Simulation summary

## quartz (SiO₂) in #154, Ga atom occupying a Si lattice site paired with a N atom occupying an O lattice site, charge 0, spin 1, about C1 symmetry, nucleus: N with 1 Si at 1.77 Å and 1 Ga at 2.00 Å, part of the defect and with the most spin
HSE06 results
principal ¹⁴N hyperfine value (smallest in size): -19.8 MHz
principal ¹⁴N hyperfine value (middle in size): 45.7 MHz
principal ¹⁴N hyperfine value (largest in size): 47.3 MHz
core-polarization part of the isotropic ¹⁴N hyperfine coupling: -43.7 MHz

## amorphous InGaZnO₄ quenched at 270 K/ps, In atom (bonded to 5 O; 3.19 Å from the defect) at interstitial H (charge -1; as H on metal; nearest metals Zn at 1.6 Å, In at 1.8 Å, Ga at 2.5 Å, Zn at 3.0 Å and In at 3.2 Å)
LAK on r²SCAN geometries results
remark: such values missed their lab check, which had only other elements; a learned potential made the glass; usually not the lowest form at this charge
quadrupole coupling C_Q of ¹¹⁵In: 269 MHz

## the gas-phase ion-pair formation e⁻ + MoOS → MoS⁺ + O⁻ + e⁻
CCSD(T)//ωB97X-D3(BJ) results
remark: not checked against measurements; some of this molecule's thresholds have a large triples correction; spin-contaminated
thermochemical threshold energy at 0 K: 12.29 eV

## bare Ir(111), reaction Me* + H* → CH4 (ligand's removal by adsorbed hydrogen; following CH4 → Me* + H*), 1.02 nm² cell
r²SCAN+rVV10 results
remark: not checked against measurements
activation barrier: 0.68 eV
reverse barrier (from the adsorbed products): 0.61 eV

## second transition state in the aqueous cleavage of the Si-H bond of SiH(GeH3)F-H (a cluster model of SiGe) by HF, 3 further explicit waters, etchant at 1 mol/L, associative path; at this point: Si-H breaks and H transfer
ωB97M-V/SMD//B3LYP-D4 results
Si-H Wiberg bond order (bond to the leaving group): 0.38
intrinsic atomic orbital charge on the central Si: 1.22 e
intrinsic atomic orbital charge on the leaving H: -0.27 e

## gas-phase reaction TiF(OMe)3 → TiF(OMe)2 + OMe
PBE0-D3(BJ) results
remark: not checked against measurements
bond dissociation enthalpy at 298 K: 376.7 kJ/mol
reaction entropy at 298 K and 1 bar: 187 J/(mol K)

## electron-induced cleavage of a free Ir(CO)₄ molecule into neutral Ir(CO)₃, the CO⁺ fragment ion and 2 outgoing electrons
PBE0-D3(BJ)//ωB97X-D3(BJ) results
remark: not checked against measurements
thermochemical threshold energy at 0 K: 15.55 eV

## wurtzite Ga0.75Sc0.25N with Gd on 16.7% of the cation sites, stress-free, one quasi-random Ga28Sc12Gd8N48 cell
r²SCAN+rVV10 results
remark: this method missed its lab check
optical permittivity perpendicular to c: 6.08
optical permittivity along c: 6.20

## 4H-SiC in P63mc, interstitial Rh, in its lowest form at each charge
DD-r²SCAN results
remark: not checked against measurements
relaxation volume (charge -1, Fermi level at the valence band top): 17.0 Å³
relaxation volume (charge -1, Fermi level at the conduction band bottom): 16.5 Å³
slope of the formation energy with tensile biaxial strain in the (001) plane (charge -1, Fermi level at the valence band top): -417 meV/%
slope of the formation energy with tensile strain under uniaxial stress along [100] (charge -1, Fermi level at the valence band top): -166 meV/%

## AlB2 in P6/mmm, r2SCAN structure
r²SCAN results
product ρλ of resistivity and mean free path (constant mean free path, along a): 11.2 ×10⁻¹⁶ Ω m²
product ρλ of resistivity and mean free path (constant mean free path, along c): 6.73 ×10⁻¹⁶ Ω m²
product ρλ of resistivity and mean free path (constant mean free path, from the conductivity's mean over directions): 9.15 ×10⁻¹⁶ Ω m²

## SiH(NMe2)3 adsorbed on bare C54-TiSi2(001), intact molecule, surface coverage 0.64 nm^-2
optB88-vdW results
remark: not checked against measurements; the thin slab distorts; the surface is metastable, as it has a lower form
adsorption energy (negative if bound): -1.40 eV

## amorphous indium gallium zinc oxide with an atomic ratio of In:Ga:Zn = 1:4:1, O atom (bonded to 3 Ga; 3.18 Å from the defect) at an O vacancy (charge 0; the missing O was bonded to 3 Ga; nearest metals Ga at 1.4 Å, Ga at 1.6 Å, Ga at 2.1 Å, Ga at 2.8 Å and Ga at 3.4 Å)
r²SCAN results
remark: such values missed their lab check; a learned potential made the glass
quadrupole coupling C_Q of ¹⁷O: 5.44 MHz
field-gradient asymmetry η: 0.40

## OH-terminated m-HfO₂(1̄11) (terminal OH: 2.3 nm⁻², bridging OH: 2.3 nm⁻²), surface Hf atom (bonded to 6 O, and to Cl of the adsorbate; 1.9 Å below the adsorbate-free surface's top heavy atom; one of 2 alike) beside intact adsorbed BCl3, surface coverage 0.76 nm⁻²
r²SCAN on r²SCAN+rVV10 geometries results
remark: a bond of the surface opens
Bader charge of Hf (ground state): 2.63 e
Bader charge of Hf (with the core hole, counting its charge): 2.76 e
range of the initial-state Hf 4f7/2 shifts over the like atoms (highest less lowest): 0.09 eV

## amorphous In-Ga oxide (In:Ga = 1:5), In atom (neighbours O at 2.13, 2.14, 2.16, 2.17, 2.22 and 2.43 Å; nearest metal Ga at 3.06 Å; 3.64 Å from the defect) at an O vacancy (charge +1; the missing O was bonded to 3 Ga; nearest metals Ga at 1.5 Å, Ga at 2.4 Å, Ga at 2.7 Å, Ga at 2.8 Å and Ga at 3.1 Å)
LAK on r²SCAN geometries results
remark: not checked against measurements; a learned potential made the glass; it may ionize in a larger cell; the isotropic part lacks core polarization; this form is never the stable one in HSE06
isotropic ¹¹⁵In hyperfine coupling: 97.0 MHz
principal ¹¹⁵In hyperfine value (smallest in size): 95.0 MHz
principal ¹¹⁵In hyperfine value (middle in size): 96.0 MHz
principal ¹¹⁵In hyperfine value (largest in size): 101 MHz

## reaction Hf(cyclo[CCHCHCHCH])* → Hf* + cyclo[CCHCHCHCH]* on Si-terminated HfSi(210) (axes b < c < a)
harmonic transition-state theory on RPBE//rev-vdW-DF2 results
log10 of the forward rate constant in s⁻¹ (200 °C): -13.6
log10 of the forward rate constant in s⁻¹ (300 °C): -8.8
log10 of the forward rate constant in s⁻¹ (400 °C): -5.5
log10 of the backward rate constant in s⁻¹ (300 °C, per site at unit coverages): 2.6

## Ge-alloyed polar Pca2₁ ZrO₂ with Ge on 6.25% of cation sites, (001) epitaxial film, biaxial strain of -2%, alloy modelled by one Zr₃₀Ge₂O₆₄ SQS, spatially uniform switching via a tetragonal structure
r²SCAN+rVV10 results
mean travel of the anions relative to the cations: 0.527 Å
effective charge of an anion over its travel: -2.01 e

## the gas-phase dissociative ionization e⁻ + Co(CO)2 → Co(CO) + CO⁺ + 2 e⁻
PBE0-D3(BJ)//ωB97X-D3(BJ) results
remark: not checked against measurements; the double hybrid and the other functionals disagree
thermochemical threshold energy at 0 K: 15.80 eV

## Cl in place of Al at the Σ11 (113)[11̄0] symmetric tilt boundary of an L1_2 Al₃Sc bicrystal, Al-site substitution at the loosest site, GB area per solute 1.11 nm²
r²SCAN results
remark: not checked against measurements
segregation energy from a substitutional site in bulk Al3Sc (negative if bound): -1.53 eV

## PSG with a cation fraction P/(P + Si) of 1/9 (model Si₃₂P₄O₇₄), one N2 molecule, at the bottleneck of one simulation cell, within a ring of 11 Si, 1 P and 12 O, centered 2.09 Å from the nearest atom of the unperturbed glass, shortest contact N···O 2.52 Å
r²SCAN on r²SCAN+rVV10 geometries results
remark: not checked against measurements; the glass is a bond-switching model
barrier to permeation (highest point of the easiest path through the glass, relative to the free gas): 1.06 eV
barrier to diffusion (highest point of the easiest path through the glass, relative to the lowest site): 1.13 eV

## amorphous Si₃N₄ with 4.3 NH₂ and 4.3 NH per 100 Å² of surface, reaction [C2H3O2]* + TiCl4 → Cl* + [C2H3O2]TiCl3 at a full inhibitor layer of acetic acid (bound by AcOH + NH2* → C2H3O2* + NH3; 4.3 per nm²), less one molecule per cell,, 1.16 nm² surface unit cell, gas-phase pressure of 10 Pa
transition-state theory on ωB97M-V//r²SCAN+rVV10 results
remark: not checked against measurements; its edge-sharing tetrahedra may be unusually reactive; one patch of a glass that a learned potential made; the slab has a lower form; with estimated vibrations
log10 of the net rate per site in s⁻¹, ignoring competing reactions (150 °C): -13.3
log10 of the net rate per site in s⁻¹, ignoring competing reactions (250 °C): -8.3
log10 of the net rate per site in s⁻¹, ignoring competing reactions (350 °C): -5.6

## amorphous SiO₂ sandwiched between TiN(001) electrodes with 1.7 additional O atoms/nm², mean line of the regular N atoms inside the electrode in a stack
PBEsol ΔSCF on r²SCAN geometries results
remark: one small model of the interface
core-level N 1s binding energy (from the Fermi level, calibrated to one measured line): 397.44 eV

## ZrO₂:Pb (Pca2₁, 6.25% cation-site substitution, 3.12% of O sites vacant for charge balance), stress-free, one Zr₃₀Pb₂O₆₂ SQS, monodomain, 1 = long axis, 3 = polarization direction with fluorite as the nonpolar reference
HSE06 results
remark: not checked against measurements
piezoelectric constant e33: -1.18 C/m²
piezoelectric constant e31: -1.96 C/m²
piezoelectric constant e32: -1.93 C/m²
piezoelectric constant e15: -0.33 C/m²
piezoelectric constant e24: 0.58 C/m²

## cubic AlSb in #216, In atom occupying an Al lattice site, neutral defects, 1 × 10²⁰ cm⁻³, 300 K, RTA
r²SCAN + T-matrix and Boltzmann transport results
remark: this method missed its lab check
phonon frequency (below which 50% of the heat is carried): 1.9 THz
phonon mean free path (below which 50% of the heat is carried): 210 nm

## bare Ru(0001), surface Ru atom (bonded to 9 Ru, and to O of the adsorbate; 0.1 Å above the adsorbate-free surface's top heavy atom) beside intact adsorbed SiMe3(OEt), coverage 0.99 per nm²
RPBE ΔSCF on r²SCAN+rVV10 geometries results
remark: its lab check passed, but had no case like this; at best metastable, as a reacted form is lower
core-level Ru 3d5/2 binding energy (from the Fermi level, calibrated to one measured line): 279.74 eV
core-level Ru 3d5/2 binding-energy shift (relative to the substrate's own line): -0.25 eV